formula & symmetry & method & result \\
\hline
ScMn2Si2 & I4/mmm & DFT (r2SCAN) & average Bader volume of Sc 11.1 Å³; average Bader volume of Mn 12.8 Å³; average Bader volume of Si 18.3 Å³ \\
Ce2Ir3Cu & R-3m & DFT (r2SCAN) & average Bader volume of Ce 17.7 Å³; average Bader volume of Ir 19.3 Å³; average Bader volume of Cu 11.9 Å³ \\
Ta5Ga2Ge & I4/mcm & DFT (r2SCAN) & average Bader volume of Ta 16.4 Å³; average Bader volume of Ga 16.9 Å³; average Bader volume of Ge 16.9 Å³ \\
LiCr(PO4)(OH) & P-1 & r2SCAN+U & average Bader volume of Li 3.1 Å³; average Bader volume of Cr 7.7 Å³; average Bader volume of H 1.7 Å³; average Bader volume of P 2.7 Å³; average Bader volume of O 14.0 Å³ \\
zinc-blende BeSe & F-43m & DFT (r2SCAN) & average Bader volume of Be 2.3 Å³; average Bader volume of Se 32.1 Å³ \\
NaBi2NbO6 & P2_1/c & DFT (r2SCAN) & average Bader volume of Na 8.0 Å³; average Bader volume of Bi 18.0 Å³; average Bader volume of Nb 8.9 Å³; average Bader volume of O 14.1 Å³ \\
CaRuBO5 & C2/c & DFT (r2SCAN) & average Bader volume of Ca 11.3 Å³; average Bader volume of Ru 9.7 Å³; average Bader volume of B 1.3 Å³; average Bader volume of O 12.1 Å³ \\
H2SeO3 & P212121 & r2SCAN+rVV10 & average Bader volume of H 1.5 Å³; average Bader volume of Se 14.5 Å³; average Bader volume of O 16.0 Å³ \\
Bi2In4S9 & P2_1/m & r2SCAN+rVV10 & average Bader volume of Bi 23.1 Å³; average Bader volume of In 15.9 Å³; average Bader volume of S 26.9 Å³ \\
EuY2Se4 & Pnma & r2SCAN+rVV10 & average Bader volume of Eu 20.9 Å³; average Bader volume of Y 15.1 Å³; average Bader volume of Se 34.4 Å³ \\
B2 YbAg & - & DFT (r2SCAN) & average Bader volume of Yb 17.9 Å³; average Bader volume of Ag 29.4 Å³ \\
ErMoC2 & Pnma & DFT (r2SCAN) & average Bader volume of Er 13.0 Å³; average Bader volume of Mo 12.4 Å³; average Bader volume of C 12.7 Å³ \\
BaLuCuTe2Se & Cmcm & r2SCAN+rVV10 & average Bader volume of Ba 27.1 Å³; average Bader volume of Lu 15.1 Å³; average Bader volume of Cu 15.2 Å³; average Bader volume of Te 40.0 Å³; average Bader volume of Se 30.3 Å³ \\
Na3MnNp2Se6 & C2/m & r2SCAN+rVV10 & average Bader volume of Na 9.5 Å³; average Bader volume of Mn 13.3 Å³; average Bader volume of Np 20.9 Å³; average Bader volume of Se 35.8 Å³ \\
NbSe2IBr & P-1 & r2SCAN+rVV10 & average Bader volume of Nb 13.6 Å³; average Bader volume of Se 27.7 Å³; average Bader volume of I 40.0 Å³; average Bader volume of Br 31.2 Å³ \\
Bi4MnS7 & C2/m & r2SCAN+rVV10 & average Bader volume of Bi 22.0 Å³; average Bader volume of Mn 12.0 Å³; average Bader volume of S 27.1 Å³ \\